DFT results

Q: What does PBEsol ΔSCF on r2SCAN+rVV10 geometries give for a C atom (in C6H18N3Sn; bonded to 3 H and N; C-N 1.45 Å) of the adsorbed product of the step Sn(NMe2)4 → Sn(NMe2)3* + NMe2* on bare monoclinic HfO2(-111) (coverage 0.76 per nm²) (remark: its lab check passed, but had no case like this; the product may have lower forms)?
A: The E$_B$(C 1s) (adsorbate-free surface E$_{vac}$ = 0, calibrated to one experimental line) is 290.65 eV.

Task: estimate the PBEsol ΔSCF on r2SCAN+rVV10 geometries result for a C atom (bonded to 2 C and N) of intact adsorbed aniline on α-Al$_2$O$_3$(0001) after hydroxylation, with 5.1 OH/nm² in terminal and 5.1 OH/nm² in bridging positions (adsorbed at a surface density of 0.73 × 10¹⁴ per cm²) (remark: at best metastable, as a reacted form is lower; a bond of the surface opens).
Answer: E$_B$(C 1s) (adsorbate-free surface E$_{vac}$ = 0, calibrated to one experimental line) 292.19 eV

Task: estimate the HSE06 ΔSCF on r2SCAN+rVV10 geometries result for a C atom (bonded to 3 C and Sc; one of 2 alike) of intact adsorbed Sc(MeCp)3 on α-cristobalite SiO$_2$(101) with 4.9 Q³ silanols/nm² (adsorbed at a surface density of 0.61 × 10¹⁴ per cm²) (remark: its lab check passed, but had no case like this; partly dissociated, with a bond stretched by over 18%).
Answer: E$_B$(C 1s) (adsorbate-free surface E$_{vac}$ = 0, calibrated to one experimental line) 289.46 eV

Q: What does HSE06 ΔSCF on r2SCAN+rVV10 geometries give for a C atom (in CH3; bonded to 3 H, and to Ge of the surface; one of 2 alike) of the adsorbed product of the step AlMe2* → AlMe* + Me* (earlier: AlMe3 monomer dissociates at its bond to Me) on clean Ge(100)-p(2×2) with buckled dimers (adsorbed at a surface density of 0.78 × 10¹⁴ per cm²) (remark: its lab check passed, but had no case like this; the product may have lower forms)?
A: The E$_B$(C 1s) (adsorbate-free surface E$_{vac}$ = 0, calibrated to one experimental line) is 288.59 eV.

Q: What does r2SCAN ΔSCF on r2SCAN+rVV10 geometries give for a C atom (in C6H17HfN2O; bonded to 3 H and N; C-N 1.47 Å) of the adsorbed product of the step O-Hf(NEtMe)3* + H2O → O-Hf(NEtMe)2(OH)* + HNEtMe (earlier: Hf(NEtMe)4 binds at O-H and loses NEtMe as HNEtMe) on non-crystalline InGaZnO$_4$ carrying 6.9 OH per nm² of surface (adsorbed at a surface density of 0.86 × 10¹⁴ per cm²) (remark: its lab check passed, but had no case like this; one small patch, and a learned potential made the glass; the surface is metastable, as it has a lower form; the product may have lower forms)?
A: The E$_B$(C 1s) (adsorbate-free surface E$_{vac}$ = 0, calibrated to one experimental line) is 289.99 eV.

Q: What does RPBE ΔSCF on r2SCAN+rVV10 geometries give for a C atom (bonded to O and 2 C, and to Ru of the surface; C-O 1.30 Å, C-C 1.46 to 1.49 Å, C-surface Ru 2.48 Å) of intact adsorbed Ru(acac)3 on clean Ru(0001) surface (adsorbed at a surface density of 0.63 × 10¹⁴ per cm²) (remark: its lab check passed, but had no case like this; partly dissociated, with a bond stretched by over 18%)?
A: The BE(C 1s) relative to the Fermi edge with single-line experimental calibration is 285.90 eV.

Task: estimate the PBEsol ΔSCF on r2SCAN+rVV10 geometries result for a C atom (bonded to 2 H and C, and to 2 Co of the surface; one of 2 alike) of intact adsorbed C2H4 on clean Co(0001) surface (adsorbed at a surface density of 1.19 × 10¹⁴ per cm²).
Answer: BE(C 1s) relative to the Fermi edge with single-line experimental calibration 284.24 eV

Task: estimate the RPBE ΔSCF on r2SCAN+rVV10 geometries result for a C atom (bonded to 3 C, and to W of the surface) of intact adsorbed Ru(EtCp)2 on bare W(110) (coverage 0.88 per nm²) (remark: its lab check passed, but had no case like this; partly dissociated, with a bond stretched by over 18%).
Answer: BE(C 1s) relative to the Fermi edge with single-line experimental calibration 283.87 eV